Simulation summary

When KNa2TlBr2Cl2 (P2/m) is calculated with SCAN, the electron band mass is 0.79 m_e.
We ran DFT-PBEsol on ordered ZnS0.5Se0.5 (I4_1/amd) (under 2 GPa pressure) and found that its average volume per atom is 16.7 A^3/atom.
We ran r2SCAN+SOC on CsBaIrH6 (F-43m) (remark: doubtful) and found that its electron band mass is 1.15 m_e.
We ran MS0 on SrMgAgSn2 (I-4m2) (remark: doubtful: it includes the strain energy of another functional's geometry) and found that its enthalpy of formation is -0.49 eV atom⁻¹.
When TaCoCu4 (F-43m) is calculated with DFT-PBEsol, the enthalpy of formation is 0.07 eV atom⁻¹.
When Pt4GaSn (P4/mmm) is calculated with DFT (r2SCAN), the electrical resistivity at 300 K is 5.0 μΩ·cm.
We ran vdW-DF-cx on Mg2HfO4 (Fd-3m) (at 16 GPa) and found that its calculated energy band gap is 4.89 eV.
We ran optB88-vdW on ScAsSSe3 (P1) and found that its lowest optical-branch frequency at the BZ center (negative for an imaginary mode) is 42.48 cm-1.
When Be6ZnS2Se5 (R3m) is calculated with PET-OMAD-S (machine-learned potential), the compression modulus is 77 GPa.
When ZrSnPtS6 (P3m1) (under +0.75% shear between [1-100] and [0001]) is calculated with rev-vdW-DF2, the calculated minimum vertical band gap is 1.146 eV.
When HgSb2 (I4_122) is calculated with DFT-PBEsol (remark: without LO-TO splitting), the highest optical phonon frequency at Γ is 165 cm-1.
We ran PET-OMat-S (machine-learned potential) on HfZn2Si (P4/mmm) (remark: without LO-TO splitting) and found that its highest optical phonon frequency at Γ is 289 cm-1.